At the rVV10 level, CaMgAgAu4 (I-4m2) (remark: doubtful: it includes the strain energy of another functional's geometry) shows an energy of mixing from CaMgAg5 and CaMgAu5 in the I-4m2 structure of -47.80 meV/atom.

At the DFT-LDA level, CaMgAg4Au (I-4m2) (remark: doubtful: it includes the strain energy of another functional's geometry) shows an energy of mixing from CaMgAg5 and CaMgAu5 in the I-4m2 structure of 0.587 meV/atom.